Computed values

The (100) face of tetragonal CeTeCl (P4/nmm) (6.6 Å film) was studied in MACE-MPA-0 (machine-learned potential), where its surface energy equals 0.37 J/m².
Within DFT (r2SCAN), the (11-20) face of rhombohedral NiAgCu<sub>4</sub>Al<sub>2</sub> (R3m) (10.3 Å film) is found to have a surface energy of 1.46 J/m².
The (110) face of tetragonal Mg<sub>5</sub>Zr<sub>4</sub> (I4/mmm) (13.9 Å film) was studied in rMS-RPBEl (remark: doubtful: it includes the strain energy of another functional's geometry), where its surface energy equals 1.82 J/m².
The (100) surface of Nb3Ge2 (P4/mbm) (3.4 Å film) was studied in hybrid DFT (HSE06) (remark: doubtful: it includes the strain energy of another functional's geometry), where its surface energy equals 2.52 J/m².
Within HISS, the (001) surface of HfNb6Mo2 (C2/m) (9.3 Å film) (remark: doubtful: it includes the strain energy of another functional's geometry) is found to have a surface energy of 2.49 J/m².
The (111) face of cubic Ca<sub>6</sub>Sn<sub>2</sub>O (Fm-3m) (22.5 Å film) was studied in SevenNet-l3i5+D3(BJ) (machine-learned potential), where its surface energy equals 0.63 J/m².
Within hybrid DFT (HSE06), the (110) face of tetragonal CoNiCuAl<sub>3</sub> (P4mm) (4.1 Å film) (remark: doubtful: it includes the strain energy of another functional's geometry) is found to have a surface energy of 1.55 J/m².
Within r2SCAN+SOC, the (110) surface of YZr4Ru5 (P4/mmm) (6.9 Å film) (remark: doubtful: it includes the strain energy of another functional's geometry) is found to have a surface energy of 2.26 J/m².
Within hybrid DFT (HSE06), the (110) face of orthorhombic InGaAlSb<sub>3</sub> (Amm2) (8.2 Å film) (remark: doubtful: it includes the strain energy of another functional's geometry) is found to have a surface energy of 0.35 J/m².
Within PET-MAD-S 1.6+D3(BJ) (machine-learned potential), the (10-10) face of rhombohedral NaClF<sub>2</sub> (R-3m) (7.5 Å film) is found to have a surface energy of 0.42 J/m².
The (110) face of orthorhombic Ba<sub>2</sub>Pt<sub>3</sub> (Cmce) (9.7 Å film) was studied in r2SCAN+D3(BJ), where its surface energy equals 1.17 J/m².
Within hybrid DFT (HSE06), the (100) face of tetragonal SrNbNO<sub>2</sub> (I4cm) (11.1 Å film) is found to have a surface energy of 1.21 J/m².
The (100) face of tetragonal SrNiGa<sub>3</sub> (I4mm) (10.7 Å film) was studied in DFT (PBEsol), where its surface energy equals 1.05 J/m².
The (11-20) face of rhombohedral Co<sub>4</sub>PtNi<sub>2</sub> (R3m) (5.1 Å film) was studied in MACE-MPA-0 (machine-learned potential), where its surface energy equals 2.23 J/m².
Within optPBE-vdW, the (100) face of tetragonal plutonium oxybromide (P4/nmm) (8.1 Å film) (remark: doubtful: it includes the strain energy of another functional's geometry) is found to have a surface energy of 0.76 J/m².
The (100) face of tetragonal SrIrBN (P4/nmm) (5.6 Å film) was studied in DFT (r2SCAN), where its surface energy equals 1.63 J/m².